DFT results

## Cs3KH4S4 [R3m]
r2SCAN results
crystallographic density Dx: 2.668 g/cm3
avg. NN distance rNN: 1.947 Å
cell length a: 10.85 Å
cell parameter along the c axis: 10.45 Å
average distance from K to its 3 nearest neighbors: 3.166 Å
average distance from Cs to its 3 nearest neighbors: 3.147 Å

## K2NaH2F [Cm]
r2SCAN results
crystallographic density Dx: 1.835 g/cm3
avg. NN distance rNN: 2.549 Å
cell length a: 19.37 Å
b lattice parameter: 3.725 Å
cell parameter along the c axis: 6.507 Å
lattice angle β of the conventional cell: 109.6 deg

## Na2AuF [R-3m]
r2SCAN results
crystallographic density Dx: 6.782 g/cm3
avg. NN distance rNN: 2.458 Å
cell length a: 3.128 Å
Na-site bond length averaged over the 3 nearest neighbours: 2.277 Å

## Ga2BP3 [P3m1]
PBEsol results
crystallographic density Dx: 3.925 g/cm3
avg. NN distance rNN: 2.156 Å
cell length a: 3.630 Å
cell parameter along the c axis: 9.016 Å
average distance from the P site to its first coordination shell: 2.222 Å

## L12 TiNi3
r2SCAN results
crystallographic density Dx: 8.160 g/cm3
avg. NN distance rNN: 2.526 Å
cell length a: 3.572 Å
Ni-site bond length averaged over the 12 nearest neighbours: 2.526 Å

## AlGa2SbO7 [Cm]
r2SCAN results
crystallographic density Dx: 5.087 g/cm3
avg. NN distance rNN: 1.844 Å
cell length a: 6.467 Å
b lattice parameter: 8.289 Å
cell parameter along the c axis: 5.193 Å
lattice angle β of the conventional cell: 110.2 deg

## Co3Ag2Ru3 [P3m1]
r2SCAN results
remark: not the ground state
crystallographic density Dx: 10.62 g/cm3
avg. NN distance rNN: 2.553 Å
cell length a: 2.670 Å
cell parameter along the c axis: 17.61 Å
Ru-site bond length averaged over the 12 nearest neighbours: 2.677 Å

## Nb4V2CN [P-3m1]
r2SCAN results
crystallographic density Dx: 7.241 g/cm3
avg. NN distance rNN: 2.346 Å
cell length a: 3.074 Å
cell parameter along the c axis: 14.00 Å
Nb-site bond length averaged over the 3 nearest neighbours: 2.188 Å

## LaYGa2Si2 [P-3m1]
PBEsol results
crystallographic density Dx: 5.735 g/cm3
avg. NN distance rNN: 2.619 Å
cell length a: 4.112 Å
cell parameter along the c axis: 8.374 Å
Si-site bond length averaged over the 3 nearest neighbours: 2.389 Å

## TiCrSn2O8 [Immm]
r2SCAN results
crystallographic density Dx: 5.842 g/cm3
avg. NN distance rNN: 1.950 Å
cell length a: 6.155 Å
b lattice parameter: 6.530 Å
cell parameter along the c axis: 6.581 Å
average distance from Cr to its 6 nearest neighbors: 1.939 Å

## GeTe2 (germanium ditelluride) [P63mc]
r2SCAN+rVV10 results
crystallographic density Dx: 6.664 g/cm3
avg. NN distance rNN: 2.855 Å
cell length a: 4.039 Å
cell parameter along the c axis: 11.56 Å
Ge-site bond length averaged over the 6 nearest neighbours: 2.863 Å

## CaCoCu2O4 [P4/mmm]
PBEsol results
crystallographic density Dx: 5.191 g/cm3
avg. NN distance rNN: 1.962 Å
cell length a: 5.405 Å
cell parameter along the c axis: 3.177 Å
Ca-site bond length averaged over the 8 nearest neighbours: 2.515 Å

## GeHfN2O [Cm]
r2SCAN results
crystallographic density Dx: 5.613 g/cm3
avg. NN distance rNN: 1.831 Å
cell length a: 11.36 Å
b lattice parameter: 3.220 Å
cell parameter along the c axis: 5.397 Å
lattice angle β of the conventional cell: 117.8 deg

## Ta3Se [Pm-3n]
PBEsol results
crystallographic density Dx: 15.34 g/cm3
avg. NN distance rNN: 2.638 Å
cell length a: 5.126 Å
Ta-site bond length averaged over the 14 nearest neighbours: 2.978 Å

## VTi2SiC4 [P3m1]
r2SCAN results
crystallographic density Dx: 3.876 g/cm3
avg. NN distance rNN: 1.943 Å
cell length a: 3.238 Å
cell parameter along the c axis: 10.51 Å
V-site bond length averaged over the 4 nearest neighbours: 1.960 Å

## TiGaB [P-6m2]
r2SCAN results
crystallographic density Dx: 5.842 g/cm3
avg. NN distance rNN: 2.241 Å
average distance from B to its 3 nearest neighbors: 2.037 Å
average distance from Ga to its 3 nearest neighbors: 2.037 Å

## NbW3TiC5 [P3m1]
r2SCAN results
crystallographic density Dx: 11.70 g/cm3
avg. NN distance rNN: 2.185 Å
cell length a: 2.956 Å
cell parameter along the c axis: 14.11 Å
Ti-site bond length averaged over the 6 nearest neighbours: 2.212 Å

## HfTiS3Se [Cm]
r2SCAN+D3(BJ) results
crystallographic density Dx: 5.167 g/cm3
avg. NN distance rNN: 2.500 Å
cell length a: 6.162 Å
b lattice parameter: 3.558 Å
cell parameter along the c axis: 11.77 Å
lattice angle β of the conventional cell: 90.00 deg

## TiPdGe [F-43m], +1.5% biaxial strain in the (110) plane
r2SCAN results
crystallographic density Dx: 7.142 g/cm3
avg. NN distance rNN: 2.566 Å
minimum first-shell distance around Pd: 2.565 Å
maximum distance from Pd to its first-shell neighbors: 2.592 Å
(110) out-of-plane strain: -1.328 %

## Rb5LiSOTe [P4mm]
r2SCAN results
crystallographic density Dx: 2.868 g/cm3
avg. NN distance rNN: 2.702 Å
cell length a: 5.841 Å
cell parameter along the c axis: 10.35 Å
average distance from the Li site to its first coordination shell: 1.732 Å

## Pb3GeO8 [R-3]
r2SCAN results
crystallographic density Dx: 9.722 g/cm3
avg. NN distance rNN: 2.004 Å
cell length a: 7.263 Å
cell parameter along the c axis: 9.222 Å
Pb-site bond length averaged over the 6 nearest neighbours: 2.196 Å

## Zr6CdGa [Pm-3]
r2SCAN results
crystallographic density Dx: 7.071 g/cm3
avg. NN distance rNN: 2.844 Å
cell length a: 5.554 Å
Cd-site bond length averaged over the 12 nearest neighbours: 3.109 Å

## HfSi (hafnium monosilicide) [Cmcm]
r2SCAN results
crystallographic density Dx: 10.19 g/cm3
avg. NN distance rNN: 2.556 Å
cell length a: 3.693 Å
b lattice parameter: 9.791 Å
cell parameter along the c axis: 3.724 Å
shortest distance between hafnium and a neighbouring atom: 2.695 Å
observed: HfSi (FeB type, Pnma): density = 10.27 g/cm³

## MoAl [Fd-3m]
r2SCAN results
crystallographic density Dx: 6.856 g/cm3
avg. NN distance rNN: 2.684 Å
cell length a: 6.199 Å
Mo-site bond length averaged over the 8 nearest neighbours: 2.684 Å